{"compound": "LiNbSSe", "space_group": "No. 62", "method": "r2SCAN+rVV10", "bulk modulus B [GPa]": 82}